DFT results

crystal, symmetry, case, theory, remark, ²⁹Si Fermi contact term [MHz], b(²⁹Si) (A∥ = a + 2b) [MHz]
diamond cubic Si, Fd-3m, "Ag on Si's site, charge -2, spin 1/2, about C1 symmetry, nucleus: Si with 3 Si at 2.31 to 2.36 Å and 1 Ag at 2.40 Å, 3.79 Å from the atom with the most spin", PBEsol on HSE06 geometries, the isotropic part lacks core polarization, -60.5, -12.8
4H-SiC, P63mc, "H_i-Cl_C associate, 4H polytype, charge -1, spin 1/2, on the hexagonal site of C, about C1 symmetry, nucleus: Si with 4 C at 1.88 to 1.89 Å, 2.65 Å from the atom with the most spin", HSE06, the isotropic part lacks core polarization, -31.6, -1.18
β-Si3N4, -, "Vac_N defect, charge -2, spin 1/2, on the N site with 3 Si at a mean 1.74 Å, about Cs symmetry, nucleus: Si with 3 N at 1.83 to 1.91 Å and 2 Si at 2.47 Å, with the most spin", r²SCAN on HSE06 geometries, the isotropic part lacks core polarization, -539, -17.6
α-quartz SiO2, P3221, "C on Si's site next to a vacancy of Si, charge -3, spin 1/2, about C1 symmetry, nucleus: Si with 4 O at 1.58 to 1.65 Å, 3.59 Å from the atom with the most spin", DD-PBE0 on HSE06 geometries, "HSE06, which gave the structure, may spread the hole too far; the isotropic part lacks core polarization", -18.6, -4.29